{"compound": "gas-phase dissociative ionization e⁻ + Ga(EtCp)Me2 → Ga(EtCp)Me + CH3⁺ + 2 e⁻", "method": "ωB97M-V//ωB97X-D3(BJ)", "remark": "not checked against measurements", "thermochemical threshold energy at 0 K [eV]": 12.86}